Compound & Symmetry & Functional & Bulk modulus [GPa] \\
\hline
In5P2AsN2 & R3m & MACE-MPA-0 (machine-learned potential) & 71 \\
B$_4$PAs$_2$Sb & Pmm2 & GFN1-xTB (tight binding) & 150 \\